Cs2PdTe2 (space group Pbam, orthorhombic), Ga atom occupying a Pd lattice site (GaPd), 1 in 8
functional: optPBE-vdW
ΔE_sub: 1.12 eV